First-principles data

Crystal; Symmetry; Case; Functional; Result
Au2CuIn; Fm-3m; -; GGA-PBEsol; "density of states within about 0.2 eV of the Fermi level 0.262 states/eV per atom; mean Fermi velocity 13.32 10⁵ m/s"
orthorhombic Co3Ni; Pmmn; -; GGA-PBEsol; "density of states within about 0.2 eV of the Fermi level 0.706 states/eV per atom; spin polarisation near the Fermi level -53.10 %; largest spin moment on one atom 1.675 μB"
tetragonal MgScTa; I4mm; -; WC; "density of states within about 0.2 eV of the Fermi level 0.607 states/eV per atom; mean Fermi velocity 2.687 10⁵ m/s"
MoNi5Al4; P4/mmm; +0.5% biaxial strain in the (001) plane; GGA-PBEsol; "density of states within about 0.2 eV of the Fermi level 0.612 states/eV per atom; energy relative to the unstrained cell 0.147 meV/atom; mean in-plane stress, positive in tension 0.706 GPa"
Cu4Si; I4/m; +1% uniaxial strain along [110]; HSE12; density of states within about 0.2 eV of the Fermi level 0.163 states/eV per atom
ZrTiFe2Ir2Si2; P-4m2; -; HLE17; density of states within about 0.2 eV of the Fermi level 0.490 states/eV per atom
cubic Hg3MnSe4; P-43m; under biaxial strain of +1% in the (111) plane, other dimensions fixed; GGA-PBEsol; "density of states within about 0.2 eV of the Fermi level 0.064 states/eV per atom; spin polarisation near the Fermi level 65.31 %; largest spin moment on one atom 4.161 μB; magnetocrystalline anisotropy (positive for an easy axis) 0.000 meV/atom; magnetocrystalline anisotropy per volume (positive for an easy axis) -0.001 MJ/m³; energy relative to the unstrained cell 1.851 meV/atom"
IrSn2; Fm-3m; -0.75% biaxial strain in the (110) plane; GGA-PBEsol; "density of states within about 0.2 eV of the Fermi level 0.425 states/eV per atom; mean Fermi velocity 7.629 10⁵ m/s; energy relative to the unstrained cell 1.089 meV/atom; mean in-plane stress, positive in tension -1.136 GPa"